Computed values

## second transition state in the aqueous cleavage of the Ga-N bond of [Ga(OH)3-NH2]⁻ (a cluster model of GaN in an alkali) by F⁻, 3 further explicit waters, etchant at 1 mol/L, a path on which the metal first binds the new group; at this point: Ga-N breaks
B3LYP-D4/C-PCM results
remark: continuum solvation is poor at so high a charge
Ga(central)–N(leaving) bond length: 2.964 Å
magnitude of the imaginary wavenumber: 119 cm⁻¹

## Ga(OH)2(H2O)–NHGa(OH)2(H2O) in an aqueous environment, before any attack on the bond shown by the dash, its lowest tautomer has a proton moved
B3LYP-D4/C-PCM results
Ga(central)–N(leaving) bond length: 1.963 Å

## the intermediate in the aqueous cleavage of the Ga-N bond of Ga(OH)2(H2O)-NHGa(OH)2(H2O) (a cluster model of GaN) by H2SO4, 3 further explicit waters, etchant at 1 mol/L, its parts already together, a path on which the metal first binds the new group; at this point: with the bond whole and a new group other than water on the metal
B3LYP-D4/C-PCM results
Ga(central)–N(leaving) bond length: 1.972 Å

## reaction intermediate for cleavage of the Ga–N bond in Ga(OH)2(H2O)-NH2 (GaN cluster model) by HF in aqueous solution, 3 further explicit waters, etchant at 1 mol/L, a path on which the metal first binds the new group; at this point: with the bond whole and a new group other than water on the metal
B3LYP-D4/C-PCM results
Ga(central)–N(leaving) bond length: 1.984 Å
length of the new Ga-F bond: 1.829 Å
angle between the newly formed bond and the leaving-group bond: 104 degrees